First-principles data

formula  case  functional  remark  298 K reaction enthalpy [eV]
reaction MoO2(acac)2(g) + 4 HCHO(g) → Mo(s) + 2 C2H2(g) + 10 CO(g) + 9 H2(g)  acac: acetylacetonate  ωB97M-V with measured sublimation enthalpies  this method missed its lab check  10.54